First-principles data

Ru(CO)5* → Ru(CO)4* + CO* on Ru(0001) with 3.8 CO/nm² preadsorbed, 1.59 nm² cell by r2SCAN+rVV10//rev-vdW-DF2 (remark: the same calculation in rev-vdW-DF2 missed its lab check on clean surfaces' barriers; a ligand is bound by another atom than usual; it may split as it lands; the saddle is mainly another motion than the bond's breaking) -> barrier height from the adsorbed reactant to the transition state 0.10 eV
NiCl2* → NiCl* + Cl* on H-precovered Ni/Si-terminated NiSi(111) (2.6 H/nm²), 1.16 nm² cell by harmonic transition-state theory on optB88-vdW//rev-vdW-DF2 (remark: the same calculation in rev-vdW-DF2 missed its lab check on clean surfaces' barriers; the layer rearranges into a higher form than its reference, and a lower one may exist) -> common logarithm of the rate constant of the back reaction in s⁻¹ per site, at 300 °C and unit coverages 6.1, log10 γ (reaction probability per gas-phase collision with the surface, no blocking by the layer, 300 °C) 0.0
hydroxylated anatase TiO2(001), with 4.7 terminal OH per nm², C atom (in C8H24N4Ta; bonded to 3 H and N; one of 8 alike) of the adsorbed product of the step O-H* + Ta(NMe2)5 → O-Ta(NMe2)4* + HNMe2, coverage 0.78 per nm² by PBEsol ΔSCF on r2SCAN+rVV10 geometries (remark: not checked against measurements; the real surface's full reconstruction is left out; the product may have lower forms) -> ΔBE(C 1s) referenced to C with 3 H neighbors and one N neighbor in gaseous Ta(NMe2)5 0.58 eV
initially pristine α-Al2O3(1-102) after substitution of 2 F for each of 1.6 O atoms per nm², reaction O(surface) + 2 HF(g) → 2 F(surface) + H2O(g), 1.22 nm² cell by r2SCAN+rVV10 (remark: not checked against measurements; a rebuilt layer, which a real surface needn't reach) -> ΔE_r averaged over coverage from 0 to this value -2.22 eV, ΔE_r averaged over the coverage interval starting at 0.8 nm⁻² and ending at this coverage -2.24 eV
magnesia (MgO), Li-Na pair (Li_Mg–Na_Mg), charge 0, spin 1, about C2v symmetry, nucleus: Mg with 6 O at 2.03 to 2.13 Å, 2.03 Å from the atom with the most spin, mean of 2 alike by PBEsol on HSE06 geometries (remark: HSE06, which gave the structure, may spread the hole too far; the isotropic part lacks core polarization) -> A_iso(²⁵Mg) 1.22 MHz, b(²⁵Mg) = (A∥ − a)/2 -0.11 MHz
interfacial Mg in the Ir(111)/N-TiN(111) coincidence interface (N-terminated TiN), one solute atom per 1.02 nm², matched at 16:13 surface cells, rotated by 13.9°, TiN strained by 0.8% and 0.8% by r2SCAN (remark: not checked against measurements; an idealized interface, with no sites tried inside the TiN) -> free-surface segregation energy of a solute from a substitutional site in bulk Ir to the TiN fracture surface (negative if bound) -1.54 eV
TMS-functionalized α-cristobalite SiO2(101) with 2.4 O-TMS and 2.4 OH per nm², N atom (in a molecule with no bond to the surface; bonded to 2 C and Zr; one of 4 alike) of intact adsorbed Zr(NEtMe)4, coverage 0.61 per nm² by HSE06 ΔSCF on r2SCAN+rVV10 geometries (remark: not checked against measurements; one of several forms of this termination) -> N 1s binding energy minus that of N bonded to 2 C and Zr in gas-phase Zr(NEtMe)4 -0.78 eV
Br in place of one Ni atom 4.3 Å below the Al-terminated NiAl(100) surface by RPBE on rescaled rev-vdW-DF2 geometries (remark: the same calculation in rev-vdW-DF2 missed its lab check on pure metals; the clean slab may be magnetic; run without spin, though it may be magnetic) -> formation energy of substitutional Br on the Ni site, with μ_Br from gas-phase HBr − ½ H2 and μ_Ni from ferromagnetic bulk Ni 5.15 eV
clean GaN(10-10) surface, reaction NH3(g) → NH2* + H* (dissociative adsorption; NH2 goes to the Sc atom and H to the N atom) at two bonded surface atoms (bare Sc and bare N), 1.32 nm² cell by r2SCAN+rVV10 -> q_B(reacting Sc, TS) 1.96 e, q_B(reacting H, TS) 0.47 e
an O vacancy with added H and OH near the interface of amorphous SiO2 on monolayer MoS2, 1.8 Å into the amorphous SiO2 from interface 1 by HISS (remark: one site in one model; a lower structure may be missing; not checked against measurements) -> binding energy (positive if bound) relative to a free H atom and a free OH radical (charge 0 before and after) 8.04 eV, binding energy (positive if bound) relative to a free H atom and a free OH radical (Fermi level at mid-gap of monolayer MoS2) 8.04 eV, binding energy (positive if bound) relative to a free H atom and a free OH radical (Fermi level at the CBM of monolayer MoS2) 8.04 eV
Si(001)–Si2N2O interface, O atom (bonded to 2 Si at 1.60 to 1.62 Å with an angle of 116°; 2.6 Å from the defect's centre; 4.1 Å into the amorphous Si2N2O from the other interface) at a Si dangling bond (backed by two N and one O) with added OH (charge 0; 3.9 Å into the amorphous Si2N2O from the interface) in a stack by r2SCAN ΔSCF on HSE06 geometries (remark: atoms' shifts narrowly missed their lab check; one small model of the interface) -> change in the same atom's O 1s binding energy on introducing the defect 0.40 eV
amorphous Ga-Zn mixed oxide with a molar Ga-to-Zn ratio of 1:5, O atom (bonded to 4 Zn at 1.86 to 2.08 Å), defect-free, quenched sample 4 by HSE06 on r2SCAN geometries (remark: such values missed their lab check; a learned potential made the glass) -> ¹⁷O quadrupole coupling C_Q (eQV_zz/h) 2.86 MHz
a single Cu adatom at an A step (with a square microfacet) of Pd(111) by r2SCAN+rVV10 (remark: the slab's magnetism may be an artefact) -> energy change on moving from the terrace to the foot of the step -0.793 eV
tetragonal MoSi2(110) surface (Mo/Si-terminated) containing one Zn-on-Mo point defect 4.6 Å deep by rev-vdW-DF2 (remark: this method missed its lab check on pure metals) -> reaction energy ΔE for host + Zn(s) → Zn-substituted host + Mo(s) 3.62 eV
amorphous 2:1:1 indium-gallium-zinc oxide, O atom (bonded to 2 In, 1 Ga and 1 Zn; 3.92 Å from the defect) at interstitial H (charge -1; as a hydroxyl; nearest metals Ga at 2.4 Å, In at 2.5 Å, Ga at 2.7 Å, Zn at 2.7 Å and In at 2.7 Å) by r2SCAN (remark: not checked against measurements; a learned potential made the glass; metals trap two of the electrons, and in HSE06 such forms are almost never as stable as charge +1; includes a lasting rearrangement of the glass; without the cell's charged background, about 0.2 eV higher per unit of positive charge; with the core hole its sign may differ) -> O 1s XPS binding energy shift (initial-state approximation) referenced to the mean of all O sites in the defect-free film -0.26 eV, initial-state chemical shift of the O 1s XPS binding energy from the same atom's defect-free value -0.06 eV
the aqueous cleavage of the Sn-O bond of Sn(OH)3-OSn(OH)2CH3 (a cluster model of a tin-oxo resist) by acid hydrolysis with H3O⁺, 3 further explicit waters, etchant at 1 mol/L, hydrolysis by ωB97M-V/SMD//B3LYP-D4 (remark: this method missed its lab check; includes the metal's uptake of water; the metal may hold too few waters; forms with a further bridge, which can be much lower, were left out) -> Gibbs free energy of the reactant complex relative to the separated reactants at 25 °C -65.9 kJ mol⁻¹, ΔG‡ (Sn–O cleavage, 25 °C, vs. separated reactants) -30.9 kJ mol⁻¹, G_rel of the product complex (25 °C, reference: infinitely separated reactants) -53.3 kJ mol⁻¹
OH/H-terminated Si(100)-(2×1) (one of each per dimer, all OH on the same side of the dimer row), Si atom (bonded to 2 Cl, and to O of the surface) of intact adsorbed SiCl2, coverage 0.85 per nm² by r2SCAN ΔSCF on r2SCAN+rVV10 geometries (remark: its lab check passed, but had no case like this; the surface is metastable, as it has a lower form; at best metastable, as a reacted form is lower) -> Si 2p3/2 binding energy (referenced to the vacuum level of the adsorbate-free surface, calibrated to one measured line) 106.27 eV, E_B(Si 2p3/2) − E_B(substrate Si 2p3/2) 2.70 eV, initial-state term of ΔE_B(Si 2p3/2) relative to the substrate line 1.07 eV, relaxation contribution to the Si 2p3/2 chemical shift with respect to the substrate peak 1.63 eV
layered hexagonal (held flat) Zn0.67Mg0.33O with Li on 4.17% of the cation sites and compensating vacancies on 2.08% of the O sites, stress-free, one quasi-random Zn30Mg16Li2O47 cell by LDA (remark: not checked against measurements) -> a 3.413 Å, c-axis lattice parameter 4.273 Å
migration of atomic nitrogen into the Ir(211) stepped surface, the most weakly bound atom of an adsorbed layer of 5.5 N atoms/nm² (4 per cell), with the others left on the surface, from its most stable site up to 2.15 Å deep to that 2.15 to 4.3 Å deep by BEEF-vdW on rescaled rev-vdW-DF2 geometries (remark: not checked against measurements) -> energy barrier for the entire pathway, neglecting zero-point vibrational energy 2.38 eV
H interstitial close to the Si(110)/SiO2 interface, 1.3 Å into the amorphous SiO2 from interface 1, bonded to 2 Si at charge +1, bonded to 1 Si at charge -1 by r2SCAN (remark: one site in one model; a metastable level in HSE06; its rebonding leaves an atom further out short of a bond; its depth differs with its charge; the same calculation in HSE06 missed its lab check) -> E(+1/0) − E_V, with E_V of Si 0.68 eV
fluorinated monoclinic HfO2(-111) at a coverage of 18.3 F nm⁻², one impact of a neutral 25 eV Kr atom, incident along the normal, on a line that passes 1.14 Å from F 1.0 Å above the top and 1.30 Å from Hf 0.5 Å below the top, slab at 0 K, depths below the host's highest atom, negative above it by r2SCAN molecular dynamics (remark: one trajectory, not a mean) -> projectile–nearest-atom separation at 1.3 fs 3.37 Å, projectile–nearest-atom separation at 9.8 fs 2.77 Å, projectile–nearest-atom separation at 18.4 fs 2.23 Å, projectile–nearest-atom separation at 27.1 fs 1.93 Å, projectile–nearest-atom separation at 38.7 fs 2.21 Å, projectile–nearest-atom separation at 52.8 fs 2.05 Å
cubic cerium(IV) oxide, Au-for-Ce substitution, with the pure elements as reservoirs by r2SCAN with HSE06 band edges (remark: not checked against measurements) -> formation energy with the Fermi level at midgap 12.53 eV, preferred defect charge q with the electron chemical potential at mid-gap -1 e
GaN (P63mc) with Zr on 6.25% of the Ga sites (2.7×10²¹ cm⁻³), periodic array of neutral dopants, at the undoped r2SCAN lattice, no spin-orbit coupling by LAK on r2SCAN geometries (remark: not checked against measurements; dopant states pin the Fermi level, so the carrier count is an estimate) -> lowest maj.-spin Zr d-level centroid in the CB, E − E_VBM 4.28 eV, onset of the lowest majority-spin Zr d-derived states in the conduction band above the VBM 4.15 eV, E_top(lowest majority-spin Zr d, CB) − E_VBM 4.37 eV, occupancy f of the lowest Zr-d level in the CB (majority spin) 32 %, share on Zr of the lowest majority-spin Zr d level in the conduction band 68 %
gallium(III) phosphide (GaP), N-vacancy pair (N_P–Vac_Ga), charge -2, spin 1/2, about C1 symmetry, nucleus: P with 3 Ga at 2.34 to 2.37 Å, with the most spin by r2SCAN on HSE06 geometries (remark: the isotropic part lacks core polarization) -> isotropic ³¹P hyperfine coupling constant 550 MHz, axial hyperfine parameter b of phosphorus-31 (with A∥ = a + 2b) 124 MHz